Compound, Space group, Case, Theory, Remark, Result
the reaction SiH3SiH2SiH2* → SiH3SiH2* + SiH2* on Si-terminated CoSi2(111), -, -, harmonic transition-state theory on rev-vdW-DF2, this method missed its lab check on barriers; a pose with a barely broken bond is lower, log10 of the forward rate constant in s⁻¹ (200 °C) 9.8; log10 of the forward rate constant in s⁻¹ (300 °C) 10.2; log10 of the forward rate constant in s⁻¹ (400 °C) 10.5
"OH-terminated m-HfO₂(1̄11) (terminal OH: 2.3 nm⁻², bridging OH: 2.3 nm⁻²)", -, "adsorbed product of the step O-H* + Hf(OMe)4 → O-Hf(OMe)3* + MeOH, coverage 0.76 per nm²", r²SCAN on r²SCAN+rVV10 geometries, the product may have lower forms, shift of the vacuum level by the adsorbate (relative to the adsorbate-free surface) -0.73 eV
"H-transfer step from adsorbed CHCHCHCH(CH)O to the Mo(111) surface, CHCHCHCH(CH)O* → CHCHCHCH(C)O* + H*", -, -, optB88-vdW//rev-vdW-DF2, the same calculation in rev-vdW-DF2 missed its lab check, activation barrier from the adsorbed reactant 0.24 eV
4H-SiC, P63mc, "Mg on Si's site, 4H polytype, charge 0, spin 1, on the quasi-cubic site of Si, about Cs symmetry", PBEsol on HSE06 geometries, -, net spin on all the C atoms 1.78 electrons; net spin on all the Mg atoms 0.08 electrons; net spin on all the Si atoms 0.14 electrons